Formula, Space group, System, Theory, Remark, "Equilibrium activation energy of diffusion by Nb vacancies, from its most stable site (Nb-rich) [eV]", "Equilibrium activation energy of diffusion by Nb vacancies, from its most stable site (N-rich) [eV]"
NbN, P-6m2, "dissolved Ti, rich limits set by the pure elements or spontaneous vacancies, ignoring other compounds", RPBE on r2SCAN geometries, the same calculation in r2SCAN missed its lab check, 5.71, 3.80